Formula, Space group, Method, Remark, Result
Tl2MgGeS4, "I-42m, no. 121", DFT-r2SCAN, -, hole mass (harmonic mean over directions) 0.744 m_e
SrHgF4, P4/mmm, AK13, doubtful, hole mass (harmonic mean over directions) 2.586 m_e
NaLiSrBr4, "Cm, no. 8", r²SCAN+D3(BJ)-ATM, doubtful, hole mass (harmonic mean over directions) 2.884 m_e
BeZn5S4Te2, Cm, PBEsol+D3(BJ), -, hole mass (harmonic mean over directions) 0.459 m_e
ZrTeS4, "P2/m, no. 10", rVV10, doubtful, hole mass (harmonic mean over directions) 0.215 m_e
BaCaOsO6, "P3, no. 143", r²SCAN+D3(BJ)-ATM, doubtful, hole mass (harmonic mean over directions) 2.434 m_e
BeCdGe2P4, "I-4, no. 82", r²SCAN+D3(BJ), -, hole mass (harmonic mean over directions) 0.248 m_e
SrPdF6, "Fm-3m, no. 225", HSEsol, doubtful, hole mass (harmonic mean over directions) 5.385 m_e
Rb2TiBrCl5, "I4mm, no. 107", DFT-r2SCAN, doubtful, hole mass (harmonic mean over directions) 1.263 m_e
CsHgBiF6, "P3, no. 143", vdW-DF3-opt1, -, hole mass (harmonic mean over directions) 2.234 m_e
Ca2CdSO6, "R-3, no. 148", DFT (LDA), -, hole mass (harmonic mean over directions) 2.286 m_e
Ag3AuO2, R-3m, MS1, -, hole mass (harmonic mean over directions) 0.448 m_e
HfSn3S3Se5, "P3m1, no. 156", r²SCAN+rVV10, -, hole mass (harmonic mean over directions) 0.603 m_e
PdTl2Cl6, "Fm-3m, no. 225", DFT-PBEsol, doubtful, hole mass (harmonic mean over directions) 1.778 m_e
CsKH2I4, "I422, no. 97", DFT-PBEsol, -, hole mass (harmonic mean over directions) 0.812 m_e; shear modulus (Hill average) 3.65 GPa; Young's modulus (Hill average) 9.72 GPa; elastic constant C11 14.97 GPa; elastic constant C12 12.27 GPa
Ba2SnI6, "C2/m, no. 12", rVV10, doubtful, hole mass (harmonic mean over directions) 1.350 m_e
CaZnTa2N2O4, I-42m, BLYP, -, hole mass (harmonic mean over directions) 0.424 m_e
La2AlInO6, "R-3, no. 148", SCAN+rVV10, doubtful, hole mass (harmonic mean over directions) 1.533 m_e
CsRbAu2Br2F4, "Cm, no. 8", DFT-PBEsol, doubtful, hole mass (harmonic mean over directions) 3.069 m_e
ZrVSi2O7, "C2, no. 5", DFT (LDA), doubtful, hole mass (harmonic mean over directions) 9.257 m_e
In2Ga6Se7S, "P3m1, no. 156", optB86b-vdW, -, hole mass (harmonic mean over directions) 0.243 m_e
Ca2Cd2AsS2Cl, "Imm2, no. 44", DFT-PBEsol, doubtful, hole mass (harmonic mean over directions) 0.392 m_e
Cs4AuI2Cl, "P2/m, no. 10", DFT-PBEsol, doubtful, hole mass (harmonic mean over directions) 1.144 m_e
Mg2Zn2S3Te, "Amm2, no. 38", DFT-PBEsol, -, hole mass (harmonic mean over directions) 0.401 m_e; shear modulus (Hill average) 21.48 GPa; Young's modulus (Hill average) 57.28 GPa; Poisson's ratio (Hill average) 0.334; longitudinal speed of sound in a polycrystal 4.866 km/s
LiMgP, "R-3m, no. 166", DFT-r2SCAN, -, hole mass (harmonic mean over directions) 0.469 m_e
SnSi3O8, "P3, no. 143", DFT-r2SCAN, doubtful, hole mass (harmonic mean over directions) 2.404 m_e
K3Ta2NbO9, "P-3m1, no. 164", MVS, doubtful, hole mass (harmonic mean over directions) 1.456 m_e
Cd5ZnS4Se2, "Pmm2, no. 25", WC, -, hole mass (harmonic mean over directions) 0.252 m_e
Cs2Rb2OI2, "I4/mmm, no. 139", r²SCAN+D3(BJ)-ATM, doubtful, hole mass (harmonic mean over directions) 1.524 m_e
Be2Si2PSb3, "C2, no. 5", r²SCAN+D4, -, hole mass (harmonic mean over directions) 0.218 m_e
SrCa2MgO4, "Cmmm, no. 65", DFT-r2SCAN, -, hole mass (harmonic mean over directions) 0.912 m_e; highest zone-centre vibration of the computed cell 498.4 cm⁻¹
ZnTlAlSe2STe, "P1, no. 1", rVV10, -, hole mass (harmonic mean over directions) 0.247 m_e